Simulation summary

Q: What does rev-vdW-DF2 give for the elementary step RuO(C6H6)* + * → RuO* + C6H6* on Ru(10-15)?
A: The Ru-C bond length in the transition state (breaking bond) is 2.61 Å, the TS imaginary mode frequency with a frozen slab (absolute value) is 64 cm⁻¹, the net Bader charge of the adsorbate at the transition state is -0.90 e and the zero-point energy contribution to the forward activation barrier is 0.01 eV.